With PBEsol ΔSCF on r²SCAN+rVV10 geometries, we obtain for a surface Si atom (bonded to H and 3 O; 1.4 Å below the adsorbate-free surface's top heavy atom) beside reacted SiH3(NMe2) (split into C2H8NSi (on O) and H (on Si)) on dehydrated amorphous SiO2 with strained, exposed Si sites and 1.4 free OH/nm² (θ = 0.69 nm⁻²) (remark: its lab check passed, but had no case like this; one small patch, and a learned potential made the glass; the surface is metastable, as it has a lower form; other products may be lower) a BE(Si 2p3/2) relative to E_vac of the surface prior to adsorption (single-line experimental calibration) of 108.22 eV and a Si 2p3/2 chemical shift referenced to the substrate's own Si 2p3/2 line of -0.35 eV. With r2SCAN, we obtain for La on Hf's site next to interstitial H in monoclinic HfO2 (space group P21/c) (charge +1, C1 symmetry, local vibrational mode: the highest of 2, mainly a stretch of O-H) (remark: rough, as the stretch pulls hard on its neighbours) a harmonic vibrational wavenumber of 3498 cm⁻¹, a harmonic wavenumber with deuterium substituted for the hydrogen atom of the defect of 2542 cm⁻¹ and a harmonic wavenumber after ¹⁶O → ¹⁸O isotopic substitution of one oxygen atom 0.98 Å from the defect's hydrogen of 3487 cm⁻¹.